## CaPd$_{2}$Cu$_{3}$ (11-21) surface (space group P6/mmm, No. 191)
DFT (r2SCAN) results
work function: 4.04 eV

## Ti$_{4}$Pb (100) surface (space group I4/m, No. 87)
DFT (r2SCAN) results
work function: 3.43 eV

## Ba$_{8}$CdSn$_{7}$O$_{16}$ (space group Cm, No. 8)
DD-r²SCANH with spin-orbit coupling results
calculated band gap: 2.18 eV

## Zr$_{4}$PSe$_{5}$ (space group C2/m, No. 12)
r²SCAN+rVV10 results
density: 5.69 g/cm³
energy above competing phases: 104 meV/atom
cohesive energy: 5.60 eV/atom
states at Fermi level: 0.37 per eV per atom